Calculated properties

[LAK] pyrite-type Bi₂Pt (remark: doubtful: it includes the strain energy of another functional's geometry): formation energy = -0.14 eV per atom
[r²SCAN] ordered NbW₀.₅Mo₀.₅O₄ (space group Pmmm) (remark: doubtful: it includes the strain energy of another functional's geometry): formation energy = -2.30 eV per atom
[DFT-LDA] ordered W₀.₅Mo₀.₅Al₅ (space group P312) (remark: doubtful: it includes the strain energy of another functional's geometry): formation energy = -0.19 eV per atom
[r²SCAN+D3(BJ)-ATM] AlBNP (space group P6̄m2): formation energy = -0.57 eV per atom
[GGA-PBE] Cr2WTa3C6 (space group P3): formation energy = 0.05 eV per atom
[GGA-PBEsol] Fe₂Ni (space group C2/m): formation energy = 0.03 eV per atom
[RPBE] ordered PbTe₀.₇₅Se₀.₂₅ (space group Pm3̄m) (remark: doubtful: it includes the strain energy of another functional's geometry): formation energy = -0.39 eV per atom
[WC] rhombohedral LiNbO₃ (space group R3c): formation energy = -2.70 eV per atom; vs experiment: formation enthalpy = -1338 kJ/mol, or -2.774 eV/atom
[DFT-LDA] PtPdSi (space group P3m1) (remark: doubtful: it includes the strain energy of another functional's geometry): formation energy = -0.64 eV per atom
[DFT-LDA] Al₂CoIr (space group P4/mmm): formation energy = -0.86 eV per atom
[DFT-LDA] ordered Cd₀.₅Mg₀.₅S₀.₅Se₀.₅ (space group Pmm2) (remark: doubtful: it includes the strain energy of another functional's geometry): formation energy = -0.98 eV per atom
[TPSS] Hf₂N₃Ti (space group P3̄m1) (remark: doubtful: it includes the strain energy of another functional's geometry): formation energy = -1.82 eV per atom
[DFT-LDA] HgS (space group P6₃mc), started as P63mc (form 1): formation energy = -0.45 eV per atom; vs experiment: HgS (phase not stated): formation enthalpy = -58.16 kJ/mol (298 K)
[GGA-PBE] SeSn (space group Pm3̄m): formation energy = -0.17 eV per atom; vs experiment: SeSn (Pnma): formation enthalpy = -21.7 kcal/mol (298 K, hot-zone calorimetry)
[PET-OMat-S (machine-learned potential)] Mo₂N₃V (space group Pmn2₁): formation energy = -0.71 eV per atom
[GGA-PBEsol] MgHfB4 (space group Pmmm): formation energy = -0.57 eV per atom